## reaction of HF with MoO<sub>2</sub>(OH)–OMoO<sub>2</sub>OH (model compound for MoO<sub>3</sub>) that cleaves the Mo–O linkage in aqueous solution, 1 further explicit water, 1 mol/L etchant, metal-first pathway (the new group binds the metal first)
ωB97M-V/SMD//B3LYP-D4 results
remark: this method missed its lab check; no saddle was found, so a constrained structure stands in for it; includes the metal's uptake of water; the metal may hold too few waters; forms with a further bridge, which can be much lower, were left out
Gibbs free energy of TS2 (Mo–O bond cleavage) relative to the separated reactants at 25 °C: 26.9 kJ mol⁻¹